DFT results

crystal & symmetry & system & method & remark & result \\
\hline
hydroxylated β-Ga2O3(010) (5.8 terminal OH/nm², 5.8 bridging OH/nm²) & - & O atom (in CHO2; bonded to C, and to Ga of the surface; accepting an H bond from O) of reacted HCOOH (split into CHO2 (on Ga) and H (on O)), surface concentration Γ = 0.73 nm⁻² & PBEsol ΔSCF on r2SCAN+rVV10 geometries & not checked against measurements; other products may be lower & O 1s binding energy shift relative to O bonded to C in gas-phase HCOOH -1.75 eV \\
aqueous cleavage of the Si-O bond of Si(OH)-O at a corner of the cube Si8O12, whose other corners bear H (a cluster model of SiO2) by HF & - & 3 additional explicit H₂O, etchant at 1 mol L⁻¹, associative reaction path & ωB97M-V/SMD//B3LYP-D4 & this method missed its lab check & ΔG of the reactant complex vs. separated reactants (25 °C) 24.6 kJ/mol; G(TS1) − G(separated reactants) for Si–F bond formation with H transfer at 25 °C 60.1 kJ/mol; ΔG of the adduct intermediate with respect to the separate reactants at 25 °C 57.9 kJ/mol; free energy of the second transition state (Si–O bond breaking and 2 hydrogen transfers) with respect to the isolated reactants at 25 °C 62.2 kJ/mol; G_rel of the product complex (25 °C, reference: infinitely separated reactants) 10.2 kJ/mol \\
single W adatom on Mo-substituted Cu(111) (Mo in 1/4 of the top layer) & - & - & GGA-PBEsol & not checked against measurements; the adatom is metastable, as it's lower once it enters or rearranges the surface; it may sink or react before it hops; the adatom is partly embedded, or the surface buckles under it; the added element's arrangement is assumed & minimum activation energy for surface diffusion by hopping 0.238 eV; exchange-mechanism migration barrier of the adatom at the surface 0.666 eV \\
diamond-cubic Ge & Fd-3m & As on Ge's site next to interstitial F, at the measured lattice, charge 0, C3v symmetry & GGA-PBEsol & the cell may be too small & minimum F-Ge bond distance at the defect in the 64-site cell with one k-point 2.034 Å \\
a-Ga-Zn-O (cation ratio Ga:Zn = 1:1) & - & Zn atom (bonded to 4 O; 2.42 Å from the defect) at interstitial H (charge +1; as a hydroxyl; nearest metals Zn at 2.4 Å, Zn at 2.4 Å, Zn at 2.6 Å, Ga at 2.7 Å and Zn at 2.7 Å) & LAK on r2SCAN geometries & such values missed their lab check; a learned potential made the glass; includes a lasting rearrangement of the glass & C_Q(⁶⁷Zn) 15.7 MHz \\
α-cristobalite SiO2(101) with 4.9 single silanols per nm² & - & reaction O-H* + Ni(dmap)2 → O-Ni(dmap)* + Hdmap (first ligand exchange; dmap = 1-dimethylamino-2-propoxo), 1.63 nm² cell & transition-state theory on rev-vdW-DF2//r2SCAN+rVV10 & r2SCAN+rVV10 missed its lab check on barriers; a lower path may exist; a spin crossing wasn't calculated; the products lie above the transition state & lg(k/s⁻¹), adsorbed state → TS, at 100 °C 0.5; lg(k/s⁻¹), adsorbed state → TS, at 200 °C 3.2; lg(k/s⁻¹), adsorbed state → TS, at 300 °C 4.9; lg(k/s⁻¹), adsorbed state → TS, at 400 °C 6.1 \\
bare amorphous InGaZnO4 & - & band of the rock of CH3 bonded to Al (mixed with the Al-C stretch of CH3 bonded to Al; the 3rd highest in wavenumber of 4 such; one mode per cell) at the reacting site before the step AlMe2* → AlMe* + Me* (earlier: AlMe3 monomer dissociates at its bond to Me), A_cell = 1.2 nm² & r2SCAN+rVV10 & not checked against measurements; one small patch, and a learned potential made the glass & IR band intensity per simulation cell (electric field along the surface normal) 1.2 km/mol \\
In2O3 with an amorphous structure & - & O atom (bonded to 3 In at 2.06 to 2.17 Å), quenched structure 6, no defects & r2SCAN with semicore states & such values missed their lab check; a learned potential made the glass & nuclear quadrupole coupling constant C_Q of ¹⁷O 4.69 MHz \\
amorphous phase of In-Ga-Zn-O with 1:4:1 cation stoichiometry & - & In atom (with a share of the trapped electrons; neighbours O at 2.05, 2.14, 2.34 and 2.41 Å; nearest metal Ga at 2.78 Å; 1.84 Å from the defect) at an O vacancy (charge 0; the missing O was bonded to 3 In and 1 Ga; nearest metals Ga at 1.6 Å, In at 1.8 Å, In at 2.6 Å, In at 2.7 Å and Ga at 3.2 Å) & LAK ΔSCF on r2SCAN geometries & not checked against measurements; a learned potential made the glass & In 3d core-level binding energy shift relative to the In average in the defect-free film 0.14 eV \\
(10-10)-oriented AlN whose outermost Al atoms each carry one OH and whose outermost N atoms each carry one H & - & surface O atom (bonded to Al, and to Hf of the adsorbate; level with the adsorbate-free surface's top heavy atom) beside reacted Hf(NMe2)4 (split into C6H18HfN3 (on O) and C2H7N (with H from the slab, with no bond to the surface)), surface concentration Γ = 1.08 nm⁻² & r2SCAN ΔSCF on r2SCAN+rVV10 geometries & its lab check passed, but had no case like this; the surface is metastable, as it has a lower form; other products may be lower & O 1s core ionization energy (relative to the vacuum level of the surface with no adsorbate, calibrated using one experimental peak) 534.07 eV \\
Pca2₁ Hf0.5Zr0.5O2 with 6.25% Ba on cation sites, compensated by vacancies on 3.12% of O sites & - & coherent with the (111) plane of the polar phase at 0% biaxial strain, in its own most stable orientation, one SQS supercell (Hf15Zr15Ba2O62) & r2SCAN+rVV10 & - & volume per cation 34.12 Å3; mean biaxial stress (tension positive) -0.2 GPa \\
conversion of adsorbed HCHO to adsorbed HCO plus adsorbed hydrogen on Rh(111) covered beforehand by 1.3 hfac per nm² & - & 1.57 nm² cell, hfac: hexafluoroacetylacetonate & RPBE//rev-vdW-DF2 & - & energy barrier for the surface reaction from the adsorbed initial state 0.14 eV; reverse E_a relative to isolated adsorbed products 0.59 eV \\
tungsten interstitial in amorphous GeS2 & - & Fermi level in the centre of the gap & DD-PBE0 on r2SCAN geometries & not checked against measurements; a learned potential made the glass; no lower charge was tried; the guest binds to a flaw of the glass in some cells & ground-state charge state 0.00 e \\
O vacancy next to 2 substitutional N on 2 neighboring O sites, near the interface of amorphous HfO2 on amorphous In2O3 & - & d_int = 0.0 Å (in a-HfO2, from interface #1) & HISS & one site in one model; one charge is only metastable; involves a charge at which two N have bonded as N2 or its anion; includes a wider rearrangement of the stack; an unsure charge correction; its depth differs with its charge; the same calculation in HSE06 missed its lab check & +5/+4 CTL referenced to the VBM of amorphous In2O3 3.07 eV \\
a-Ga-Zn-O (cation ratio Ga:Zn = 5:1) & - & Zn atom (bonded to 4 O; 3.53 Å from the defect) at an O vacancy (charge 0; the missing O was bonded to 3 Ga; nearest metals Ga at 1.6 Å, Ga at 1.7 Å, Ga at 2.3 Å, Ga at 3.2 Å and Ga at 3.3 Å) & LAK on r2SCAN geometries & such values missed their lab check; a learned potential made the glass; includes a lasting rearrangement of the glass & C_Q(⁶⁷Zn) -24.0 MHz \\
GaN & P63mc & recoiling N atom, wurtzite structure, bonded to 4 Ga, 192-atom cell at 0 K, kicked about 3° off the line of one of its bonds, away from that neighbour, 68° from pointing at a bonded neighbour, 107° from the c axis, on a line that passes 1.4 Å from the N atom 4.3 Å ahead, one trajectory after a recoil of 17.2 eV & PBEsol on r2SCAN geometries & not checked against measurements & stored defect energy after relaxation 7.39 eV \\